We ran r2SCAN+rVV10 on a surface Hf atom (bonded to 6 O, and to N of the adsorbate; 1.9 Å below the adsorbate-free surface's top heavy atom) beside reacted Hf(NEtMe)4 (turned into C12H33HfN4 (with H from the slab, on Hf and O)) on hydroxylated (-111) surface of monoclinic HfO2 (2.3 terminal OH/nm², 2.3 bridging OH/nm², 2.3 H2O/nm²) (adsorbate coverage of 0.76 per nm²) (remark: other products may be lower) and found that its shortest bond length Hf-O is 2.04 Å, its longest bond length Hf-O is 2.22 Å and its bond length Hf-N (to the adsorbate) is 2.53 Å.